With HSE06, we obtain for CsCl-type InP an average Fermi velocity of 10.05 10⁵ m/s. With LDA, we obtain for L12 Ni$_3$Ti an average Fermi velocity of 1.855 10⁵ m/s. Calculations on TiSe in P6$_3$/mmc, hexagonal with LDA (remark: doubtful) yield an average Fermi velocity of 2.518 10⁵ m/s. Calculations on Pd2CuIn in P4/mmm (+2% biaxial strain in the (110) plane, other dimensions held) with TM (remark: doubtful) yield an average Fermi velocity of 5.728 10⁵ m/s. Calculations on L12 SnNi$_3$ in Pm$\bar{3}$m, cubic (uniaxial strain ε = -1.2% along [001]) with MS-B86bl yield an average Fermi velocity of 1.488 10⁵ m/s, a strain-induced change in total energy of 0.817 meV/atom and a uniaxial stress (tension positive) of -1.663 GPa. Calculations on YAs in Pm$\bar{3}$m, cubic (cell parameters taken from YSb) with rMS-RPBEl (remark: doubtful) yield an average Fermi velocity of 3.921 10⁵ m/s. With MS1, we obtain for Ni3Ga in I4/mmm an average Fermi velocity of 1.688 10⁵ m/s. Calculations on MoTiN$_2$ in P$\bar{3}$m1, trigonal with WC (remark: doubtful) yield an average Fermi velocity of 3.287 10⁵ m/s. Calculations on HfPo in F$\bar{4}$3m, cubic with WC (remark: doubtful) yield an average Fermi velocity of 2.467 10⁵ m/s. With r²SCAN, we obtain for CuZr$_2$Hf in P4/mmm, tetragonal (remark: doubtful) an average Fermi velocity of 2.943 10⁵ m/s. With PBEsol, we obtain for CuTa in Pm$\bar{3}$m, cubic (remark: doubtful) an average Fermi velocity of 3.536 10⁵ m/s. With PBEsol, we obtain for BiIn in P$\bar{6}$m2, hexagonal (uniaxial strain ε = +2% along [0001]) an average Fermi velocity of 9.678 10⁵ m/s, a strain-induced change in total energy of 2.252 meV/atom and a uniaxial stress (tension positive) of 1.313 GPa. Calculations on WCo2Pt in P4/mmm with AM05 yield an average Fermi velocity of 2.233 10⁵ m/s, a G$_H$ of 152.4 GPa, an aggregate Young's modulus Y (VRH) of 392.5 GPa, an elastic constant C$_{11}$ of 485.9 GPa, an elastic constant C$_{12}$ of 226.5 GPa and an elastic constant C$_{13}$ of 239.6 GPa. With PBEsol, we obtain for SnCoRu$_2$ in F$\bar{4}$3m, cubic an average Fermi velocity of 2.111 10⁵ m/s. Calculations on Co$_3$Ir in Pm$\bar{3}$m, cubic with PBEsol yield an average Fermi velocity of 2.800 10⁵ m/s and a largest single-site spin moment (m$_{max}$) of 1.702 μB. With PBEsol, we obtain for ZnNiRhMn in Pmmm, orthorhombic (remark: doubtful) an average Fermi velocity of 3.378 10⁵ m/s. Calculations on AgAu in P4/nmm, tetragonal with r²SCAN (remark: doubtful) yield an average Fermi velocity of 10.50 10⁵ m/s. Calculations on MgNi$_3$ in I4/mmm, tetragonal (cell parameters taken from Pd$_3$Mg) with r²SCAN yield an average Fermi velocity of 2.513 10⁵ m/s, a spin polarization near E$_F$ of -66.53 % and a largest single-site spin moment (m$_{max}$) of 0.830 μB. With rev-vdW-DF2, we obtain for PbSiC$_2$ in Pmm2, orthorhombic (under 2 GPa) (remark: doubtful) an average Fermi velocity of 7.290 10⁵ m/s. With PBEsol, we obtain for PtNi in Pmmn (+2% uniaxial strain along [001], other dimensions held) (remark: doubtful) an average Fermi velocity of 2.486 10⁵ m/s. With WC, we obtain for ordered Mg$_{0.5}$Zn$_{0.5}$Ag in P4/mmm, tetragonal (cell parameters taken from MgAg$_2$Sn) (remark: doubtful) an average Fermi velocity of 11.54 10⁵ m/s. Calculations on Cu$_3$Pt in Pmm2, orthorhombic with AM05 (remark: doubtful) yield an average Fermi velocity of 6.516 10⁵ m/s. Calculations on InMnTa$_2$ in P4/mmm, tetragonal with vdW-DF2 (remark: doubtful) yield an average Fermi velocity of 3.284 10⁵ m/s. With PBEsol, we obtain for Hg$_2$PdHf in P4/mmm, tetragonal (remark: doubtful) an average Fermi velocity of 4.435 10⁵ m/s. With LDA, we obtain for NiMoV$_2$ in P4/mmm, tetragonal (under 3 GPa) (remark: doubtful) an average Fermi velocity of 2.442 10⁵ m/s. With LDA, we obtain for AuPTe in Cm (+2.4% uniaxial strain along [010]) (remark: doubtful) an average Fermi velocity of 6.432 10⁵ m/s. Calculations on WNiCoCu in F-43m (on the lattice of WRhCoCu) with MGGAC yield an average Fermi velocity of 3.196 10⁵ m/s and a spin polarization near E$_F$ of 40.93 %. Calculations on AlNb$_3$ in P4/mmm, tetragonal (strained +4.5% in shear between [110] and [001]) with AM05 (remark: doubtful) yield an average Fermi velocity of 3.428 10⁵ m/s. With PBEsol, we obtain for Zn$_3$Ni in I4/mmm, tetragonal (cell parameters taken from NiAu$_3$) an average Fermi velocity of 7.540 10⁵ m/s and a largest single-site spin moment (m$_{max}$) of 0.000 μB. Calculations on Si$_2$BGe in C2/m, monoclinic with PBEsol yield an average Fermi velocity of 8.322 10⁵ m/s. With r2SCAN+SOC, we obtain for ZrPo in P6$_3$/mmc, hexagonal (remark: doubtful) an average Fermi velocity of 3.546 10⁵ m/s. Calculations on PtPd$_2$Yb in P4/mmm, tetragonal (-1.6% equibiaxial strain in (001)) with LDA+SOC yield an average Fermi velocity of 0.660 10⁵ m/s, a strain-induced change in total energy of 5.731 meV/atom and a mean in-plane stress (negative in compression) of -3.541 GPa.